- NbHTe₂ (space group R3m, No. 160): r2SCAN+rVV10 elastic shear modulus 28.6 GPa, elastic modulus (E) 70.1 GPa, Poisson's ratio (μ) 0.23, ρ 7.04 g/cc, bulk modulus −V(∂P/∂V) 33.0 GPa, elastic anisotropy (universal index) 3.7
- CsGa₃S₅ (space group P2₁/c, No. 14): r2SCAN+rVV10 shifted to the HSE06 gap E_onset (direct absorption, α = 1/μm) 4.23 eV, calculated absorption onset energy minus bandgap 0.21 eV, E_onset (direct absorption, α = 10/μm) 4.50 eV, 589 nm absorption coefficient due to k-conserving transitions 0.00 per μm, η_max of an ideal 0.5 μm thick solar cell (direct transitions only) 0.0 %